First-principles data

Q: What does LDA give for L12 Fe3Ni in Pm-3m (remark: doubtful: it includes the strain energy of another functional's geometry)?
A: The mixing energy relative to Ni and Fe in the Fm-3m structure is 4.208 meV atom⁻¹.